Computed values

When a film of TiS$_{3}$ (001) on Cu$_{2}$CdSiTe$_{4}$ (110) is calculated with r2SCAN+rVV10, the interface separation energy is 0.301 J m-2, the d$_{min}$ (film–substrate) is 2.23 Å and the interface dipole (ID) is 0.0212 eV.
We ran r2SCAN on the (10$\bar{1}$) face of monoclinic double perovskite NbYSr$_{2}$O$_{6}$ and found that its surface energy σ is 1.18 J m-2.
We ran r2SCAN on PdMoZr$_{2}$ [No. 225] and found that its modulus of elasticity in shear is 64 GPa and its E is 170 GPa.
When the La$_{3}$TaO$_{7}$ (110)/RbPrSe$_{2}$ (0001) heterointerface is calculated with r2SCAN+rVV10 with HSE06 band edges (remark: 4f levels left out), the VBO (La$_{3}$TaO$_{7}$ − RbPrSe$_{2}$) is -0.425 eV and the CBO (La$_{3}$TaO$_{7}$ − RbPrSe$_{2}$) is 1.99 eV.